Computed values

slab model of the orthorhombic Pca21 ZrO₂ (010) surface (free-standing, 6 cation layers), polar axis c, with 1 HCl taken up on each face per 27 Å² cell
functional: r²SCAN+rVV10
remark: not checked against measurements
average surface M–Cl_2c bond length: 2.75 Å
Bader partial charge averaged over surface chlorine atoms bridging 2 cations: -0.69 e
average surface M–O_2c bond length: 1.94 Å
Bader partial charge averaged over surface oxygen atoms bridging 2 cations: -1.17 e
average surface M–O_4c bond length: 2.21 Å
Bader partial charge averaged over surface oxygen atoms bridging 4 cations: -1.37 e